First-principles data

Calculations on Ca substituting for Ti in TiO2-II in Pbcn (1 in 8) with PBEsol yield an a-axis length of 4.603 Å, a b of 5.589 Å, a cell length c of 5.011 Å, a mean dopant-site bond length (CN = 6) of 2.256 Å and a ΔV_atom/V_atom of 5.954 %.
With HSE06, we obtain for Ni7PdSb4Zr4 in P-6m2 (closely spaced impurity pair) (remark: doubtful: it includes the strain energy of another functional's geometry) an energy of the pair relative to the two isolated defects of -0.004 eV.
Calculations on a substitutional Ga impurity at the Cd site (site 2 of 5) in ordered Cd0.875Zn0.125S in Amm2 (1 out of 14) with LDA (remark: doubtful: it includes the strain energy of another functional's geometry) yield a ΔE_sub of 0.47 eV.
Calculations on a neutral Cs vacancy (site 1 of 2) in Cs2O3Sn2 in R-3m (28-atom supercell, referenced to the pure elements) with r2SCAN+rVV10 yield a formation energy of 3.30 eV.